First-principles data

Q: What does PBEsol give for Mn substituting for Ru at the metastable form of the coincidence interface of RuAl(110) with O-terminated α-quartz SiO2(0001) (one impurity atom per 1.26 nm², near-coincidence match of 10:6 surface cells, in-plane rotation 0°, misfit accommodated by straining SiO$_{2}$ 1.1% and -1%) (remark: not checked against measurements; an idealized interface, with no sites tried inside the SiO2; the partner has distorted; the clean interface may be only metastable; the interface was relaxed in a higher electronic state)?
A: The segregation energy from a substitutional site in bulk RuAl (negative if bound) (most stable site) is -1.49 eV.

Task: estimate the r2SCAN result for Si substituting for Ru at the coincidence interface of RuAl(110) with Ti-terminated TiN(111) (solute at the most open of the Ru sites, 1.64 nm² of interface per solute, matching 13:21 surface unit cells, rotated 11.3°, TiN at 1.7% and -1.2% strain) (remark: not checked against measurements; an idealized interface, with no sites tried inside the TiN).
Answer: segregation energy from a substitutional site in bulk RuAl (negative if bound) 0.09 eV

Q: What does r2SCAN give for substitutional Mo at the Al site of the Σ5 (310)[001] symmetric tilt grain boundary in CsCl-type RuAl (solute replacing Al at 3.2 Å from the GB plane, coverage of 1 atom per 0.84 nm²) (remark: not checked against measurements)?
A: The segregation energy from a substitutional site in bulk RuAl (negative if bound) is 0.42 eV.

Q: What does r2SCAN give for Al in place of Ru at the RuAl(110) / 3C-SiC(111) (Si-terminated) coincidence interface (antisite substitution for Ru at a distance of 3.2 Å from the interface plane, one antisite per 1.64 nm², 13:20 surface-cell coincidence, 16.1° rotation, strain on SiC 0.8% and -1.3%) (remark: not checked against measurements; an idealized interface, with no sites tried inside the SiC; the host has moments that may be an artifact)?
A: The segregation energy from a substitutional site in bulk RuAl (negative if bound) is -0.21 eV.

Task: estimate the RPBE result for substitutional Cl on the Ru site at the RuAl(110)/Ti(0001) coincidence interface (solute coverage 1 atom per 1.26 nm², 10:18 coincidence cell, 5.3° rotation, Ti strained -2.2% and -4.2%) (remark: not checked against measurements; an idealized interface, with no sites tried inside the Ti; a lower structure may exist; a lower, rearranged form isn't counted).
Answer: segregation energy from a substitutional site in bulk RuAl (negative if bound) (most stable site) -1.20 eV